bismuth(III) sulfide (space group P31c, no. 159), (0001) in-plane biaxial strain of -1.6%
functional: MGGAC
theoretical energy gap: 1.62 eV
experimental value: unstrained Bi2S3 (Pnma): band gap = 1.3 eV (298 K)

YRh2GaGe (space group P4/nmm), on the lattice of YRh2GaSi
functional: GGA-PBEsol
C33: 226.7 GPa
C44: 44.38 GPa
ν (Hill average): 0.395
longitudinal wave velocity of the polycrystalline aggregate: 5.130 km s⁻¹
polycrystalline transverse sound velocity: 2.139 km s⁻¹
Debye temperature from elastic constants: 282.2 K